DFT results

r2SCAN molecular dynamics predicts that the recoil ejection of SiF(NH2) from the surface of amorphous Si<sub>3</sub>N<sub>4</sub> bearing NH<sub>2</sub> and NH, reconstructed and then loaded with 3.4 HF per square nanometre (SiF(NH<sub>2</sub>) with 2 Si-N bonds to the surface given a translational kick straight out along the normal, its Si starting 2.02 Å under the highest atom, in a 1.16 nm² cell at 0 K) (remark: not checked against measurements; a learned potential made the glass; the threshold for a recoil of one of its atoms alone could be quite different) has a threshold recoil energy of 14.2 eV and a ratio of the threshold recoil energy to the frozen-atom removal energy of 1.66.
r2SCAN molecular dynamics predicts that the recoil ejection of Zn from the surface of clean wurtzite ZnO(10-10) surface (recoil of an Zn lying 0.34 Å below the topmost atom (3 Zn-O bonds to the surface) at 50° to the outward normal, random open azimuth, 1.34 nm² supercell at 0 K) (remark: not checked against measurements; may be off, as the trajectory didn't conserve energy well; it probably has to squeeze past another atom) has a threshold recoil energy of 10.5 eV and a ratio of the threshold recoil energy to the frozen-atom removal energy of 1.63.
r2SCAN molecular dynamics gives the recoil ejection of F from the surface of HfO<sub>2</sub>(-111) (monoclinic, fluorinated, 18.3 F/nm²) (outermost F atom held by 1 F-Hf bond to the surface, recoil direction 25° from the outward normal with random open azimuth, 1.31 nm² cell, 0 K) (remark: not checked against measurements) a threshold recoil energy of 7.94 eV and a ratio of the threshold recoil energy to the frozen-atom removal energy of 1.11.
r2SCAN molecular dynamics predicts that the recoil ejection of OSiCl3 from the surface of low-quartz SiO<sub>2</sub>(0001) slab, 9.7 geminal silanols per nm², after OH → Cl exchange at 9.7 per nm² (T = 0 K, supercell area 1.44 nm², outward normal recoil of the whole OSiCl<sub>3</sub> species, with its O atom 2.95 Å deeper than the topmost atom and 1 O–Si bond to the surface) (remark: not checked against measurements; a weaker kick already tears the group apart; it probably has to squeeze past another atom; the threshold for a recoil of one of its atoms alone could be quite different) has a threshold recoil energy of 20.5 eV and a ratio of the threshold recoil energy to the frozen-atom removal energy of 3.62.
r2SCAN molecular dynamics predicts that the recoil ejection of H from the surface of Si(111) with one chemisorbed hydrogen atom on every atop site (outermost H atom held by 1 H-Si bond to the surface, recoil direction 50° from the outward normal with random open azimuth, 1.15 nm² cell, 0 K) (remark: this method missed its lab check on differences between elements' cohesive energies; a weaker kick sends it skimming sideways, and might free it in the end) has a threshold recoil energy of 4.68 eV and a ratio of the threshold recoil energy to the frozen-atom removal energy of 1.34.
r2SCAN molecular dynamics gives the recoil ejection of O from the surface of α-Al<sub>2</sub>O<sub>3</sub>(0001) fluorinated with 15.3 bridging F per nm² (recoil of an O lying 2.07 Å below the topmost atom (4 O-Al bonds to the surface) at 25° to the outward normal, random open azimuth, 1.37 nm² supercell at 0 K) (remark: not checked against measurements; it probably has to squeeze past another atom) a threshold recoil energy of 20.0 eV and a ratio of the threshold recoil energy to the frozen-atom removal energy of 1.92.
r2SCAN molecular dynamics predicts that the recoil ejection of I from the surface of initially bare Cu(111), then modified (added I: 6.1 per nm²) (kick along the outward normal to the I atom, which has 3 I-Cu bonds to the surface and is outermost, 0.66 nm² cell at 0 K) (remark: this method missed its lab check on differences between elements' cohesive energies; may be off, as the trajectory didn't conserve energy well) has a threshold recoil energy of 3.05 eV and a ratio of the threshold recoil energy to the frozen-atom removal energy of 1.07.
r2SCAN molecular dynamics predicts that the recoil ejection of Al(OH2) from the surface of AlN(0001), with OH on three in four of the top Al atoms and H2O on the rest (kick along the outward normal to the group Al(OH2) as a whole, which has 3 Al-N bonds to the surface and whose Al lies 2.36 Å below the highest atom, 1.00 nm² cell at 0 K) (remark: not checked against measurements; a weaker kick already tears the group apart; the threshold for a recoil of one of its atoms alone could be quite different) has a threshold recoil energy (at which the Al leaves as Al) of 24.5 eV.